Simulation summary

formula; symmetry; system; theory; remark; result
bare monoclinic ZrO2(-111); -; "F atom (in C4F4; bonded to C; F-C 1.30 Å) of reacted hexafluorobutadiene (split into C4F4 (on O and Zr) and 2 × F (on Zr)), coverage 0.75 per nm²"; HSE06 ΔSCF on r²SCAN+rVV10 geometries; "not checked against measurements; other products may be lower"; F 1s binding energy shift vs. C-bonded F in gaseous C4F6 (F–C bond length 1.31 Å) -1.42 eV
one Pt atom on free-standing monolayer 1H-MoS2 with O substituting both S atoms of one column; -; -; r²SCAN+rVV10; this method missed its lab check; "transition-state energy for penetration relative to the free atom 0.94 eV; transition-state energy for passing through the sheet, relative to bulk Pt 7.05 eV; energy difference between the penetration transition state and an adatom on the pristine sheet, positive if the transition state is higher 4.05 eV"
2H-WSe2; P63/mmc; bromine on the selenium site; DD-RSH-CAM; "not converged with the cell's size; this method missed its lab check on levels"; emission linewidth at 300 K for hole capture by the 0 charge state 0.20 eV
gaseous TeMe(SH)⁻; -; doublet, anion of: methyl(sulfanyl)tellurium; ωB97X-D3(BJ); -; "charge on the Te atom from Hirshfeld population analysis (HPA) -0.32 e; Hirshfeld charge of the methyl ligand -0.17 e; sum of Hirshfeld atomic charges over the SH fragment -0.51 e; Hirshfeld spin density on Te 0.60; Hirshfeld spin population on CH₃ 0.03; Hirshfeld spin population on the sulfanyl ligand 0.37"
2×1-reconstructed (100) face of silicon with one hydrogen atom chemisorbed on every dimer atom; -; "band of the Mo-Cl stretch of Cl bonded to Mo (mixed with the motion of the slab's own bonds; one mode per cell) at the reacting site after the step Si-H* + MoCl5 → Si-MoCl4* + HCl, simulation cell of 1.2 nm²"; rev-vdW-DF2; "not checked against measurements; the product may have lower forms; less sure, as it couples to atoms that were held"; IR intensity per cell from the dynamic dipole normal to the surface 0.0 km/mol
ligand-exchange equilibrium [TaO(OH)3(H2O)2] + C4H6O4 ⇌ [TaO(C4H5O4)(OH)2(H2O)2] + H2O in water; -; ligand, in any protonation state: succinate; PBE0-D3(BJ)/SMD//B3LYP-D4 with no outer waters; not checked against measurements, and ωB97M-V/SMD's mean absolute error on binding constants is 8.1 log units; decimal logarithm of the equilibrium constant K at 25 °C 4.5
(101)-oriented α-cristobalite SiO2 with a single-silanol surface concentration of 4.9 × 10¹⁴ cm⁻²; -; "Si atom (in C3H8Si; bonded to 3 C, and to O of the surface) of the adsorbed product of the step O-SiMe3* + H → O-SiMe2(CH2)* + H2 (earlier: SiMe3(NMe2) binds at O-H and loses NMe2 as HNMe2), adsorbate coverage of 0.61 per nm²"; PBEsol ΔSCF on r²SCAN+rVV10 geometries; "not checked against measurements; the product may have lower forms"; Si 2p3/2 core-level shift (CLS) referenced to Si with one N and 3 C neighbors in the free SiMe3(NMe2) molecule 0.75 eV
B1 ZrN; -; J ⟂ [10-1] within the (111) surface plane, single crystal, Fuchs-Sondheimer-type diffuse surfaces with p = 0; r²SCAN + a Boltzmann size-effect model; "not checked against measurements; its bulk resistivity comes from a calculation that missed its lab check; the phonons aren't converged"; "electrical resistivity at T = 295 K for a square cross-section interconnect line with 5 nm width 27.5 μΩ-cm; electrical resistivity at T = 295 K for a square cross-section interconnect line with 10 nm width 20.5 μΩ-cm; electrical resistivity at T = 295 K for a square cross-section interconnect line with 20 nm width 17.1 μΩ-cm"
Ta(CO)4 on Al-terminated Al3Ta(110); -; -; rev-vdW-DF2; this method missed its lab check; formation energy ΔE_f with respect to solid tantalum and gaseous CH4, H2O and H2 6.12 eV
slab model of the tetragonal HfO2 (100) surface (P42/nmc, free-standing, 8 cation layers); -; indices based on a 3.6 × 3.6 × 5.2 Å unit cell, 1×2 in-plane supercell, no adsorbates; r²SCAN+rVV10; "not checked against measurements; it may have no barrier to the lower form; only metastable"; "out-of-plane distance between metal-ion layers 1 and 2, numbered from the termination with the higher vacuum level 1.494 angstrom; out-of-plane distance between metal-ion layers 2 and 3, numbered from the termination with the higher vacuum level 1.966 angstrom; out-of-plane distance between metal-ion layers 3 and 4, numbered from the termination with the higher vacuum level 1.690 angstrom; out-of-plane distance between metal-ion layers 4 and 5, numbered from the termination with the higher vacuum level 1.899 angstrom; out-of-plane distance between metal-ion layers 5 and 6, numbered from the termination with the higher vacuum level 1.631 angstrom; out-of-plane distance between metal-ion layers 6 and 7, numbered from the termination with the higher vacuum level 2.114 angstrom"
ZnInGaO4; R3m; Ge on In's site, ordered model, charge +1, no free-carrier scattering, 1e20 defects/cm³; r²SCAN + T-matrix and Boltzmann transport; "this method missed its lab check on dopants that give free carriers; the real, disordered material conducts heat much less well"; "mode-averaged phonon scattering rate at 0.5 THz due solely to defect-induced mass disorder 0.0021 ns⁻¹; mode-averaged phonon scattering rate at 1 THz due solely to defect-induced mass disorder 0.031 ns⁻¹; mode-averaged phonon scattering rate at 1.5 THz due solely to defect-induced mass disorder 0.17 ns⁻¹; mode-averaged phonon scattering rate at 2 THz due solely to defect-induced mass disorder 0.44 ns⁻¹; mode-averaged phonon scattering rate at 3 THz due solely to defect-induced mass disorder 12 ns⁻¹; mode-averaged phonon scattering rate at 4 THz due solely to defect-induced mass disorder 9.8 ns⁻¹"
CHCHCCHCHCHC on the (111) surface of platinum; -; -; rev-vdW-DF2; -; "nearest-neighbour C_ads–Pt_surf distance 1.97 angstrom; longest carbon-carbon bond length in the adsorbate 1.47 angstrom"
zinc-blende GaP; F-43m; Al on Ga's site, neutral, 1e20 defects/cm³; r²SCAN + T-matrix and Boltzmann transport; this method missed its lab check; "reduction in lattice thermal conductivity at 300 K 25 %; thermal resistivity increment ΔW (300 K) 3.3 m K/kW"
reaction Al(Me-amd)Cl2* → Al(Me-amd)Cl* + Cl* on Al-terminated RuAl(100); -; Me-amd: N,N'-dimethylacetamidinate; harmonic transition-state theory on RPBE//rev-vdW-DF2; -; "log10(k_1/s⁻¹), forward step, T = 200 °C 9.0; log10(k_1/s⁻¹), forward step, T = 300 °C 9.8; log10(k_1/s⁻¹), forward step, T = 400 °C 10.3; base-10 logarithm of the per-site reverse rate constant in s⁻¹ at 300 °C and unit coverages 12.7; log10 of the reactive sticking coefficient at 300 °C -3.7"
Al(111)/wz-Al0.67Sc0.33N(0001)/Al(111) heterostructure under short-circuit conditions; -; 8 cation planes thick, ordered alloy with zigzag chains of the rarer cation, fcc Al strained to fit the film, abrupt single-domain model, with 1/3 N removed for each outermost cation at its top interface; LDA on r²SCAN+rVV10 geometries; "not checked against measurements; an electrode reconstructed; a band edge may be pinned at the Fermi level"; difference in electron barrier height averaged over both contacts (upward minus downward polarisation) -0.22 eV
cubic Ge; Fd-3m; under [110] uniaxial tensile stress; DFT (PBEsol); -; "true tensile stress at 15% strain 10.6 GPa; true tensile stress at 17.5% strain 10.9 GPa; true tensile stress at 20% strain 10.6 GPa"